Within MACE-MPA-0 (machine-learned potential), hexagonal AlCr2Ti2N3 (P6_3mc) (-1.5% biaxial strain in the (0001) plane) is found to have a strain-induced change in total energy of 4.849 meV atom⁻¹ and an average in-plane normal stress (+ tensile, − compressive) of -5.124 GPa.